Calculated properties

[LAK on r2SCAN geometries] a-InGaZnO (In:Ga:Zn = 5:1:3), 24 Zn atoms, defect-free, quenched sample 5 (remark: such values missed their lab check; a learned potential made the glass): mean size of the quadrupole coupling C_Q of ⁶⁷Zn (over all) = 20.5 MHz, mean size of the quadrupole coupling C_Q of ⁶⁷Zn (over the 17 bonded to 4 O) = 21.3 MHz, mean size of the quadrupole coupling C_Q of ⁶⁷Zn (over the 7 bonded to 5 O) = 18.6 MHz